Relaxed structures from a DFT study of interstitial H near the interface of pseudomorphic In0.5Ga0.5As on InP(001)

They can include metastable forms and reference structures, such as a clean host or a free molecule. Learned potentials proposed many of the starting structures, and made any amorphous part.

A periodic cell (As56Ga24HIn72P40, charge -1), relaxed in r2SCAN:
193
Lattice="11.8138 0 0 0 11.8138 0 0 0 35.5036" pbc="T T T"
As 4.373 1.572 0.764
As 10.279 1.572 0.764
As 1.531 4.339 0.764
As 7.438 4.339 0.764
As 4.372 7.479 0.764
As 10.28 7.479 0.764
As 1.531 10.246 0.764
As 7.438 10.246 0.764
In 5.906 0.003 2.206
In 11.813 0.003 2.205
Ga 2.951 2.956 2.24
Ga 8.858 2.956 2.239
In 5.905 5.909 2.205
In 11.812 5.909 2.206
Ga 2.952 8.863 2.239
Ga 8.859 8.863 2.239
As 1.6 1.463 3.683
As 7.507 1.464 3.683
As 4.302 4.45 3.682
As 10.208 4.45 3.682
As 1.6 7.37 3.682
As 7.507 7.37 3.683
As 4.302 10.357 3.682
As 10.209 10.357 3.681
In 5.903 2.958 5.14
In 11.81 2.956 5.139
In 5.905 8.864 5.139
In 11.812 8.864 5.138
Ga 2.952 0.004 5.164
Ga 8.859 0.004 5.162
Ga 2.951 5.91 5.163
Ga 8.857 5.909 5.165
As 4.315 1.481 6.613
As 10.222 1.479 6.612
As 1.585 4.435 6.61
As 7.491 4.435 6.613
As 4.315 7.387 6.611
As 10.223 7.388 6.61
As 1.585 10.342 6.611
As 7.492 10.345 6.609
In 0 0.007 8.097
In 5.907 0.008 8.096
Ga 2.947 2.958 8.074
Ga 8.854 2.953 8.074
In 5.904 5.913 8.096
In 11.811 5.912 8.093
Ga 2.95 8.865 8.073
Ga 8.857 8.867 8.07
As 1.593 1.493 9.547
As 7.5 1.49 9.549
As 4.304 4.426 9.539
As 10.214 4.422 9.533
As 1.593 7.399 9.542
As 7.499 7.406 9.538
As 4.307 10.334 9.537
As 10.215 10.332 9.538
Ga 2.958 0.005 11.007
In 5.895 2.96 11.03
In 11.799 2.954 11.029
Ga 2.948 5.911 11.006
Ga 8.854 5.909 10.989
In 5.906 8.876 11.027
In 11.81 8.869 11.025
Ga 8.862 11.812 11.012
As 4.321 1.456 12.48
As 10.197 1.484 12.477
As 1.579 4.452 12.471
As 7.486 4.466 12.457
As 4.314 7.378 12.468
As 10.222 7.36 12.457
As 1.585 10.366 12.471
As 7.476 10.375 12.48
Ga 8.757 2.926 13.941
Ga 2.952 2.956 13.905
Ga 8.841 8.85 13.88
Ga 2.957 8.873 13.913
In 11.803 0.028 13.96
In 5.98 0.103 14.035
In 0 5.919 13.983
In 5.898 5.91 13.972
As 10.266 10.233 15.324
As 1.609 1.506 15.406
As 4.317 4.379 15.401
As 10.192 4.396 15.369
As 1.637 7.399 15.407
As 7.515 7.408 15.402
As 4.325 10.334 15.368
As 7.672 1.412 15.509
In 5.983 2.894 16.804
Ga 2.972 5.883 16.829
Ga 8.871 5.886 16.841
Ga 2.977 11.805 16.841
In 11.81 2.978 16.872
In 0.013 8.84 16.908
In 5.876 8.845 16.87
Ga 9.383 11.241 17.39
As 4.381 1.411 18.299
As 1.542 4.529 18.322
As 7.415 4.528 18.306
As 4.36 7.276 18.326
As 10.267 7.263 18.326
H 10.341 10.302 18.317
As 1.559 10.442 18.321
As 10.302 1.473 18.375
As 7.336 10.377 18.39
In 0.007 0.026 19.927
In 5.865 0.033 19.949
In 2.956 2.951 19.872
In 8.828 2.995 19.893
In 5.91 5.91 19.931
In 11.808 5.9 19.928
In 8.842 8.848 19.887
In 2.957 8.868 19.875
P 1.502 1.495 21.409
P 7.376 1.502 21.397
P 4.435 4.408 21.387
P 10.346 4.408 21.406
P 1.469 7.409 21.383
P 7.383 7.375 21.419
P 4.433 10.309 21.406
P 10.345 10.318 21.387
In 2.951 5.909 22.838
In 8.868 11.807 22.843
In 0.012 2.944 22.882
In 5.904 2.955 22.887
In 8.864 5.894 22.87
In 5.914 8.85 22.886
In 11.808 8.865 22.878
In 2.961 11.809 22.866
P 10.334 1.468 24.347
P 1.484 4.44 24.347
P 4.421 7.373 24.348
P 7.39 10.344 24.348
P 4.432 1.469 24.36
P 7.387 4.426 24.362
P 10.337 7.378 24.354
P 1.48 10.339 24.354
In 8.864 2.945 25.826
In 2.954 2.955 25.821
In 0.003 5.907 25.822
In 5.905 5.906 25.822
In 2.953 8.857 25.822
In 8.862 8.861 25.82
In 5.913 11.811 25.826
In 11.812 11.812 25.821
P 1.475 1.476 27.3
P 7.386 1.472 27.309
P 4.431 4.43 27.305
P 10.34 4.429 27.302
P 1.477 7.381 27.306
P 7.382 7.383 27.3
P 4.432 10.335 27.302
P 10.338 10.337 27.304
In 2.953 0 28.774
In 0.001 2.953 28.775
In 5.908 2.952 28.775
In 2.954 5.906 28.779
In 8.86 5.907 28.774
In 0 8.86 28.776
In 5.907 8.859 28.775
In 8.863 11.811 28.782
P 4.424 1.484 30.254
P 10.333 1.485 30.256
P 1.482 4.421 30.255
P 7.389 4.423 30.253
P 4.425 7.392 30.255
P 10.33 7.391 30.254
P 1.482 10.33 30.254
P 7.388 10.327 30.256
In 0.001 0 31.71
In 5.906 0 31.709
In -0.001 5.907 31.709
In 5.907 5.907 31.71
In 2.953 2.953 31.751
In 8.86 2.954 31.75
In 2.953 8.861 31.75
In 8.86 8.859 31.751
P 1.47 1.454 33.209
P 7.376 1.454 33.207
P 4.436 4.454 33.208
P 10.342 4.455 33.208
P 1.47 7.361 33.207
P 7.377 7.36 33.209
P 4.435 10.361 33.208
P 10.342 10.361 33.208
In 2.953 0.001 34.715
In 8.86 0.001 34.714
In -0.001 2.954 34.662
In 5.906 2.954 34.661
In 2.953 5.908 34.714
In 8.86 5.908 34.715
In -0.001 8.861 34.662
In 5.906 8.861 34.662

A periodic cell (As56Ga24HIn72P40, charge +1), relaxed in r2SCAN:
193
Lattice="11.8138 0 0 0 11.8138 0 0 0 35.5036" pbc="T T T"
As 4.374 1.57 0.764
As 10.281 1.571 0.764
As 1.533 4.335 0.764
As 7.439 4.335 0.765
As 4.374 7.477 0.765
As 10.281 7.478 0.764
As 1.532 10.242 0.765
As 7.44 10.242 0.764
In 0.003 0.002 2.196
In 5.909 0.002 2.196
Ga 2.955 2.955 2.234
Ga 8.862 2.956 2.233
In 0.002 5.909 2.196
In 5.909 5.909 2.197
Ga 2.955 8.862 2.234
Ga 8.862 8.862 2.233
As 1.605 1.46 3.679
As 7.512 1.461 3.678
As 4.307 4.451 3.679
As 10.214 4.451 3.679
As 1.605 7.367 3.679
As 7.511 7.368 3.679
As 4.307 10.358 3.678
As 10.214 10.359 3.678
Ga 8.866 0.006 5.149
In 0.004 2.958 5.12
In 5.912 2.958 5.12
In 0.004 8.865 5.12
In 5.91 8.864 5.121
Ga 2.958 0.004 5.151
Ga 2.958 5.911 5.15
Ga 8.865 5.912 5.151
As 4.324 1.484 6.603
As 10.23 1.485 6.604
As 1.593 4.433 6.602
As 7.5 4.433 6.603
As 4.322 7.39 6.604
As 10.23 7.392 6.603
As 1.593 10.339 6.603
As 7.5 10.341 6.599
Ga 8.866 8.871 8.048
In 0.009 0.009 8.068
In 5.916 0.006 8.066
Ga 2.961 2.961 8.052
Ga 8.868 2.963 8.053
In 0.008 5.915 8.066
In 5.912 5.911 8.068
Ga 2.957 8.865 8.054
As 1.607 1.491 9.529
As 7.51 1.493 9.527
As 4.315 4.431 9.531
As 10.226 4.434 9.529
As 1.603 7.395 9.532
As 7.508 7.403 9.522
As 4.318 10.338 9.525
As 10.225 10.34 9.526
Ga 2.97 0.011 10.973
Ga 8.875 0.016 10.97
In 0.016 2.969 10.992
In 5.911 2.958 10.992
Ga 2.96 5.913 10.984
Ga 8.87 5.928 10.966
In 0.003 8.866 10.99
In 5.905 8.86 10.991
As 7.497 4.473 12.435
As 1.609 10.35 12.442
As 7.502 10.363 12.439
As 4.327 1.471 12.464
As 10.239 1.477 12.453
As 1.598 4.453 12.467
As 4.324 7.374 12.466
As 10.233 7.378 12.461
Ga 8.885 3.011 13.845
In 0.048 0.021 13.916
Ga 2.965 2.962 13.897
Ga 2.955 8.862 13.892
Ga 8.845 8.87 13.863
In 5.914 11.802 13.933
In 0.011 5.92 13.954
In 5.911 5.908 13.953
As 7.493 1.58 15.331
As 1.616 1.518 15.399
As 4.313 4.4 15.401
As 10.22 4.414 15.392
As 1.607 7.422 15.402
As 7.524 7.42 15.386
As 4.301 10.321 15.385
As 10.262 10.287 15.356
Ga 9.163 0.29 16.52
Ga 2.963 0.011 16.833
Ga 2.94 5.891 16.831
Ga 8.871 5.918 16.828
In 5.816 8.766 16.836
In 0.024 2.983 16.89
In 5.914 2.981 16.926
In 0.031 8.866 16.928
H 8.048 11.09 17.74
As 4.377 1.382 18.325
As 10.301 1.405 18.345
As 1.544 4.529 18.34
As 7.456 4.556 18.327
As 4.331 7.246 18.347
As 10.287 7.285 18.324
As 1.569 10.443 18.331
As 7.18 10.156 18.605
In 2.95 2.945 19.899
In 8.833 2.972 19.895
In 2.941 8.846 19.909
In 0.019 11.786 19.946
In 5.897 5.892 19.958
In 11.811 5.896 19.951
In 8.916 8.754 20.004
In 5.803 0.042 20.057
P 1.461 1.493 21.395
P 7.379 1.501 21.406
P 4.428 4.393 21.402
P 10.336 4.395 21.396
P 1.459 7.395 21.404
P 7.358 7.358 21.448
P 10.35 10.315 21.409
P 4.384 10.29 21.452
In 5.898 2.949 22.919
In 11.806 2.944 22.907
In 2.945 5.896 22.87
In 8.855 5.867 22.899
In 0 8.848 22.921
In 5.897 8.848 22.934
In 2.913 11.808 22.901
In 8.854 11.806 22.878
P 4.414 1.46 24.358
P 10.326 1.462 24.359
P 1.474 4.427 24.355
P 7.378 4.414 24.38
P 4.411 7.36 24.366
P 10.323 7.363 24.358
P 1.46 10.332 24.382
P 7.384 10.338 24.361
In 2.945 2.947 25.843
In 11.809 5.897 25.844
In 8.855 8.849 25.845
In 5.898 11.807 25.845
In 8.856 2.935 25.855
In 5.897 5.897 25.852
In 2.946 8.848 25.852
In 11.796 11.807 25.857
P 1.468 1.47 27.311
P 7.373 1.463 27.316
P 4.422 4.42 27.314
P 10.334 4.422 27.311
P 1.467 7.372 27.314
P 7.375 7.376 27.311
P 4.426 10.329 27.311
P 10.326 10.327 27.317
In 5.901 2.946 28.794
In 11.81 2.948 28.794
In 2.947 5.899 28.797
In 8.856 5.9 28.792
In 5.902 8.854 28.793
In 11.808 8.853 28.794
In 2.948 11.808 28.792
In 8.851 11.804 28.8
P 4.419 1.478 30.261
P 10.326 1.479 30.26
P 1.477 4.415 30.264
P 7.385 4.416 30.259
P 4.42 7.386 30.26
P 10.326 7.385 30.261
P 1.478 10.323 30.26
P 7.382 10.32 30.266
In 5.904 5.903 31.718
In 11.81 5.903 31.72
In 5.902 11.81 31.721
In 11.811 11.81 31.718
In 2.951 2.949 31.761
In 8.857 2.95 31.76
In 2.95 8.857 31.76
In 8.857 8.854 31.762
P 1.468 1.449 33.212
P 7.375 1.45 33.211
P 4.434 4.45 33.211
P 10.34 4.45 33.212
P 1.468 7.357 33.211
P 7.374 7.355 33.213
P 4.432 10.357 33.213
P 10.341 10.357 33.211
In 8.86 -0.001 34.716
In 0 2.952 34.662
In 5.907 2.952 34.662
In 2.953 5.906 34.716
In 8.86 5.905 34.717
In 0 8.859 34.662
In 5.906 8.859 34.663
In 2.952 11.812 34.717

A periodic cell (As56Ga24HIn72P40, charge -1), relaxed in HSE06:
193
Lattice="11.8138 0 0 0 11.8138 0 0 0 35.5036" pbc="T T T"
As 4.378 1.562 0.748
As 10.285 1.562 0.748
As 1.532 4.339 0.748
As 7.439 4.34 0.748
As 4.377 7.469 0.748
As 10.284 7.469 0.748
As 1.532 10.246 0.748
As 7.439 10.246 0.748
Ga 2.955 2.95 2.225
Ga 8.862 2.951 2.225
In 0 5.904 2.195
In 5.908 5.904 2.194
Ga 2.954 8.857 2.225
Ga 8.861 8.858 2.225
In 0.001 11.81 2.194
In 5.908 11.811 2.195
As 1.599 1.458 3.673
As 7.506 1.458 3.673
As 4.311 4.442 3.674
As 10.218 4.441 3.674
As 1.599 7.365 3.673
As 7.506 7.365 3.672
As 4.311 10.349 3.673
As 10.218 10.349 3.674
In 0.002 2.949 5.134
In 5.91 2.95 5.134
In 0.001 8.856 5.134
In 5.908 8.856 5.133
Ga 2.954 5.903 5.158
Ga 8.861 5.903 5.156
Ga 2.955 11.81 5.157
Ga 8.862 11.811 5.158
As 4.325 1.472 6.607
As 10.232 1.472 6.61
As 1.586 4.426 6.61
As 7.493 4.428 6.609
As 4.324 7.379 6.609
As 10.231 7.377 6.607
As 1.586 10.334 6.608
As 7.492 10.333 6.607
Ga 2.958 2.949 8.076
Ga 8.865 2.954 8.075
In 5.905 5.901 8.095
In 11.812 5.899 8.095
Ga 2.955 8.856 8.074
Ga 8.862 8.855 8.072
In 0.001 11.808 8.095
In 5.908 11.809 8.092
As 1.596 1.48 9.543
As 7.5 1.484 9.537
As 1.592 7.387 9.541
As 7.499 7.388 9.542
As 4.316 10.324 9.546
As 10.224 10.318 9.543
As 4.316 4.416 9.55
As 10.223 4.419 9.553
Ga 8.864 0 10.999
In 0.009 2.948 11.035
In 5.919 2.953 11.034
Ga 2.947 5.903 11.014
Ga 8.856 5.909 11.02
In -0.001 8.845 11.033
In 5.908 8.853 11.03
Ga 2.956 11.811 11.013
As 10.236 1.446 12.469
As 4.33 1.457 12.481
As 7.517 4.422 12.487
As 1.579 4.45 12.49
As 10.247 7.348 12.489
As 4.323 7.358 12.48
As 1.586 10.343 12.478
As 7.493 10.359 12.467
Ga 2.953 2.952 13.92
Ga 2.948 8.849 13.928
Ga 8.878 8.871 13.896
In 0.007 -0.001 13.982
Ga 8.962 2.986 13.96
In 11.739 5.805 14.046
In 5.914 5.88 13.969
In 5.906 11.804 13.993
As 7.45 7.482 15.339
As 1.583 1.526 15.418
As 7.523 1.509 15.386
As 4.301 4.404 15.421
As 1.577 7.384 15.385
As 4.274 10.325 15.422
As 10.209 10.316 15.418
As 10.05 4.504 15.531
In 11.737 3.015 16.821
Ga 2.935 0.024 16.852
Ga 8.848 0.02 16.864
In 5.908 2.929 16.887
Ga 2.931 5.917 16.864
In 0.03 8.877 16.886
In 5.894 8.879 16.918
Ga 8.352 6.463 17.398
As 4.368 1.384 18.345
As 10.306 1.385 18.329
As 1.523 4.491 18.323
As 4.355 7.286 18.343
H 7.386 7.406 18.331
As 1.545 10.439 18.348
As 7.449 10.448 18.348
As 7.414 4.426 18.398
As 10.388 7.351 18.413
In 5.912 0.006 19.946
In 8.891 2.912 19.917
In 2.951 2.957 19.895
In 5.902 5.883 19.943
In 2.951 8.853 19.897
In 8.878 8.872 19.908
In 11.811 11.812 19.948
In 0.042 5.876 19.967
P 1.473 1.497 21.404
P 7.376 1.495 21.423
P 4.408 4.414 21.424
P 10.345 4.406 21.414
P 1.476 7.408 21.423
P 7.378 7.401 21.404
P 4.439 10.314 21.401
P 10.338 10.346 21.434
In 8.858 0.011 22.884
In 0.004 2.952 22.898
In 5.896 2.962 22.892
In 2.948 5.911 22.88
In 8.854 5.914 22.857
In 5.914 8.854 22.889
In 11.808 8.87 22.896
In 2.957 11.812 22.853
P 4.425 1.468 24.357
P 10.335 1.48 24.371
P 1.476 4.436 24.369
P 7.388 4.437 24.357
P 4.429 7.382 24.364
P 10.332 7.377 24.358
P 1.486 10.346 24.358
P 7.385 10.341 24.364
In 0.003 0 25.828
In 5.905 0 25.828
In 2.954 2.951 25.826
In 8.858 2.961 25.831
In 5.91 5.908 25.826
In 11.809 5.909 25.831
In 2.955 8.863 25.828
In 8.86 8.859 25.826
P 1.477 1.476 27.308
P 7.382 1.477 27.305
P 4.433 4.43 27.304
P 10.336 4.434 27.311
P 1.476 7.385 27.305
P 7.384 7.383 27.307
P 4.431 10.338 27.309
P 10.339 10.336 27.303
In 2.954 0 28.778
In 8.861 0 28.773
In 0 2.954 28.774
In 5.907 2.953 28.774
In 2.954 5.906 28.773
In 8.859 5.909 28.78
In 0 8.86 28.774
In 5.907 8.86 28.774
P 10.332 1.483 30.25
P 1.483 4.423 30.25
P 4.426 7.389 30.25
P 7.39 10.33 30.25
P 4.426 1.484 30.252
P 7.388 4.422 30.252
P 10.334 7.392 30.252
P 1.482 10.329 30.251
In 0 -0.001 31.704
In 5.908 -0.001 31.703
In 2.954 2.953 31.741
In 8.861 2.952 31.74
In 0.001 5.906 31.704
In 5.906 5.906 31.704
In 2.954 8.859 31.74
In 8.861 8.86 31.741
P 1.472 1.454 33.197
P 7.379 1.454 33.197
P 4.436 4.45 33.198
P 10.344 4.45 33.197
P 1.472 7.361 33.197
P 7.379 7.361 33.197
P 4.437 10.357 33.197
P 10.344 10.357 33.198
In 0.001 2.951 34.649
In 5.908 2.951 34.65
In 0.001 8.858 34.65
In 5.907 8.858 34.649
In 2.954 5.905 34.698
In 8.861 5.905 34.697
In 2.954 11.812 34.697
In 8.861 11.812 34.698

A periodic cell (As56Ga24HIn72P40, charge -1), relaxed in HSE06:
193
Lattice="11.8138 0 0 0 11.8138 0 0 0 35.5036" pbc="T T T"
As 4.376 1.567 0.747
As 10.283 1.566 0.746
As 1.531 4.344 0.747
As 7.437 4.344 0.747
As 4.376 7.473 0.746
As 10.283 7.474 0.747
As 1.531 10.251 0.747
As 7.438 10.251 0.747
In 0.002 0.004 2.192
In 5.909 0.003 2.193
Ga 2.955 2.957 2.223
Ga 8.862 2.956 2.223
In 0.002 5.91 2.192
In 5.909 5.91 2.192
Ga 2.955 8.864 2.223
Ga 8.862 8.864 2.223
As 1.6 1.464 3.673
As 7.507 1.464 3.673
As 4.312 4.449 3.673
As 10.22 4.448 3.674
As 1.601 7.371 3.673
As 7.508 7.37 3.673
As 4.313 10.355 3.675
As 10.22 10.356 3.673
In 0.005 2.958 5.133
In 5.912 2.958 5.133
In 0.006 8.865 5.132
In 5.913 8.863 5.134
Ga 2.958 0.004 5.157
Ga 8.865 0.005 5.156
Ga 2.958 5.911 5.157
Ga 8.865 5.911 5.157
As 4.328 1.48 6.61
As 10.236 1.48 6.611
As 1.591 4.434 6.61
As 7.497 4.434 6.61
As 4.33 7.386 6.611
As 10.236 7.387 6.609
As 1.591 10.341 6.611
As 7.498 10.342 6.609
In 0.007 0.004 8.096
In 5.912 0.003 8.094
Ga 2.962 2.959 8.077
Ga 8.867 2.958 8.076
In 0.008 5.913 8.093
In 5.912 5.908 8.097
Ga 2.964 8.866 8.076
Ga 8.87 8.867 8.074
As 1.602 1.489 9.547
As 7.507 1.487 9.545
As 10.23 4.428 9.546
As 1.605 7.395 9.545
As 7.505 7.402 9.541
As 4.325 4.42 9.554
As 4.323 10.334 9.552
As 10.233 10.33 9.551
Ga 2.963 0.008 11.021
Ga 8.866 0.003 11.013
In 5.916 2.945 11.04
In 0.012 2.959 11.03
Ga 2.966 5.915 11.018
Ga 8.867 5.921 11.005
In 0.025 8.868 11.035
In 5.92 8.866 11.037
As 4.34 1.45 12.502
As 10.24 1.464 12.477
As 1.596 4.45 12.485
As 7.496 4.461 12.47
As 4.327 7.383 12.487
As 10.243 7.378 12.473
As 1.606 10.358 12.495
As 7.492 10.37 12.491
Ga 2.967 2.955 13.931
Ga 8.869 2.97 13.905
Ga 8.877 8.879 13.915
In 0.011 0.005 13.989
In 0 5.908 13.985
In 5.908 5.916 13.985
Ga 3.003 8.902 13.966
In 5.878 11.768 14.044
As 1.625 1.496 15.42
As 7.496 1.542 15.381
As 4.31 4.411 15.426
As 10.233 4.381 15.412
As 1.6 7.429 15.394
As 7.549 7.399 15.377
As 10.217 10.328 15.427
As 4.404 10.201 15.534
Ga 8.878 0.091 16.829
Ga 2.92 5.913 16.849
Ga 2.998 11.775 16.832
In 0.027 2.948 16.918
In 5.915 2.963 16.933
Ga 8.885 5.912 16.851
In 0.028 8.881 16.916
In 6.136 8.683 17.168
As 4.346 1.402 18.341
As 7.45 4.541 18.343
As 10.341 7.269 18.31
As 7.455 10.618 18.327
As 10.298 1.411 18.354
As 1.534 4.524 18.353
As 4.276 7.28 18.364
As 1.532 10.467 18.352
H 7.309 7.632 18.495
In 8.626 8.688 19.683
In 2.936 2.953 19.913
In 8.852 2.966 19.899
In 5.911 5.958 19.923
In 2.915 8.879 19.912
In 5.89 0.065 19.965
In 0.011 5.913 19.963
In 11.752 11.77 19.978
P 10.233 10.218 21.312
P 1.442 1.48 21.395
P 7.382 1.522 21.427
P 4.434 4.414 21.392
P 10.336 4.419 21.411
P 1.458 7.417 21.428
P 4.438 10.324 21.397
P 7.348 7.377 21.483
In 8.876 11.772 22.812
In 11.802 2.947 22.891
In 5.891 2.969 22.898
In 2.952 5.902 22.85
In 8.856 5.901 22.892
In 5.891 8.868 22.917
In 11.752 8.891 22.858
In 2.94 11.811 22.85
P 10.314 1.454 24.338
P 1.472 4.436 24.35
P 1.458 10.339 24.337
P 4.413 1.469 24.35
P 7.377 4.43 24.376
P 4.404 7.377 24.364
P 10.331 7.383 24.366
P 7.383 10.357 24.356
In 5.897 0.004 25.82
In 11.805 0.001 25.811
In 8.852 2.935 25.82
In 2.943 2.953 25.818
In 5.896 5.913 25.827
In 11.81 5.908 25.822
In 2.926 8.862 25.816
In 8.848 8.863 25.82
P 1.465 1.476 27.297
P 7.372 1.472 27.308
P 4.421 4.43 27.301
P 10.33 4.425 27.294
P 1.465 7.383 27.307
P 7.373 7.387 27.304
P 4.417 10.336 27.293
P 10.331 10.34 27.298
In 2.945 0.001 28.766
In 5.899 2.956 28.77
In 11.806 2.954 28.767
In 2.947 5.907 28.772
In 8.854 5.905 28.764
In 5.895 8.864 28.766
In 11.803 8.863 28.769
In 8.854 11.811 28.771
P 4.418 1.484 30.246
P 10.326 1.484 30.247
P 1.475 4.423 30.247
P 7.383 4.425 30.246
P 4.419 7.392 30.248
P 10.324 7.389 30.246
P 1.475 10.331 30.246
P 7.38 10.329 30.247
In 5.902 0.002 31.698
In 11.809 0.002 31.699
In 2.948 2.954 31.735
In 8.856 2.955 31.735
In 5.903 5.909 31.699
In 11.809 5.909 31.698
In 2.948 8.863 31.735
In 8.854 8.86 31.735
P 1.467 1.456 33.195
P 7.374 1.457 33.194
P 4.433 4.452 33.194
P 10.339 4.453 33.194
P 1.467 7.364 33.194
P 7.374 7.363 33.196
P 4.432 10.36 33.194
P 10.339 10.359 33.193
In 5.905 2.956 34.646
In 11.812 2.956 34.646
In 5.905 8.864 34.646
In 11.812 8.863 34.645
In 2.952 0.003 34.694
In 8.859 0.002 34.693
In 2.952 5.909 34.693
In 8.859 5.909 34.694
